Crystal; Space group; System; Method; Result; observed
chalcopyrite AgGaSe2; -; -; DFT (PBEsol); "lattice parameter along the a axis 5.917 Å; c lattice constant 11.11 Å; ρ 5.733 g/cm3; average nearest-neighbor distance 2.470 Å; Ga–neighbour distance averaged over the 4 closest atoms 2.426 Å"; a = 5.985, c = 10.9 Å (chalcopyrite, 298 K), density = 5.71 g/cm³ (single crystal)
AlAsGa2P2; #156; C_As center, 1 in 4; r2SCAN meta-GGA; "lattice parameter along the a axis 3.841 Å; c lattice constant 9.433 Å; doped-site bond distance d_avg, averaged over the 4 nearest neighbours 2.022 Å; ΔV_atom/V_atom -5.036 %"; -